Simulation summary

At the r²SCAN + SOC level, Hf2ON2 in P1 shows a r2SCAN Eg w/ SOC of 1.41 eV.
At the r²SCAN+rVV10 level, BiFS in Pnma shows a ratio of bulk to shear moduli (K/G) of 1.40, a longitudinal sound velocity of 3.60 km s⁻¹, a sound velocity vT (shear mode) of 2.18 km s⁻¹, a mean sound velocity vm of 2.41 km s⁻¹, a Debye characteristic temperature of 270 K and a minimum lattice thermal conductivity κ_min of 0.63 W/m-K.
At the DFT (r2SCAN) level, AtF5Pb2Ra in P4/nmm shows an energy above hull (E_hull) of 0.0 meV atom⁻¹, a theoretical density of 8.16 g/cm³ and a formation energy with SOC of -2.685 eV atom⁻¹.
According to r²SCAN + SOC, PRhSe in Pca2_1 has a hole-band spin splitting of 54 meV and a spin splitting of the conduction band of 27 meV.
At the DFT (r2SCAN) level, Ca6SrZn2 in C2/m shows a mean Bader basin volume V_Bader of Sr of 27.3 Å^3, a mean Bader basin volume V_Bader of Ca of 26.9 Å^3 and a mean Bader basin volume V_Bader of Zn of 66.8 Å^3.
According to r²SCAN+rVV10, C18H15ClN4O2 in P-1 has an average C Bader charge of 0.20 e, an average H Bader charge of 0.23 e, an average O Bader charge of -1.24 e, an average N Bader charge of -0.93 e and an average Cl Bader charge of -0.76 e.
At the DFT (r2SCAN) level, SrZnGa2Si in Imm2 shows a L* value of 79, an a* (CIELAB colour) of -1, a b* (CIELAB color) of -4 and a C* (CIELAB color) of 4.
According to DFT (r2SCAN), Ag3Ba2In in Cm has a shear modulus G of 12.4 GPa, a Young's modulus E of 33.2 GPa, a Poisson coefficient of 0.34, a theoretical density of 6.75 g/cm³, a bulk modulus of 33.0 GPa and a universal anisotropy index A^U of 0.58.